r2SCAN run on amorphous ternary oxide containing indium and gallium in a mole ratio of 1 to 1, O atom (bonded to 1 In and 2 Ga; to 1 In and 3 Ga without the defect; 1.51 Å from the defect) at an O vacancy (charge +2; the missing O was bonded to 1 In and 2 Ga; nearest metals Ga at 1.8 Å, Ga at 2.3 Å, In at 2.5 Å, In at 3.1 Å and In at 3.4 Å) (remark: such values missed their lab check; a learned potential made the glass) finished: quadrupole coupling C_Q of ¹⁷O = 3.96 MHz, field-gradient asymmetry η = 0.77
r2SCAN with semicore states run on amorphous ternary oxide containing indium and gallium in a mole ratio of 2 to 1, O atom (bonded to 2 In and 2 Ga at 1.85 to 2.23 Å), quenched sample no. 8, free of defects (remark: such values missed their lab check; a learned potential made the glass) finished: quadrupole coupling C_Q of ¹⁷O = 2.85 MHz